Calculated properties

Within transition-state theory on r2SCAN+rVV10, a single Al adatom at an Mg-substituted A-type step of Al(111), with every second edge atom replaced by Mg (remark: this method missed its lab check on barriers; the adatom is metastable, as it's lower once it enters or rearranges the surface; the added element's arrangement is assumed) is found to have a per-path rate constant for interlayer hopping down the step at 25 °C of 1.1 s⁻¹, a per-path rate constant for interlayer hopping down the step at 100 °C of 450 s⁻¹, a per-path rate constant for interlayer hopping down the step at 250 °C of 430000 s⁻¹ and a per-path rate constant for interlayer hopping down the step at 400 °C of 1.9e+07 s⁻¹.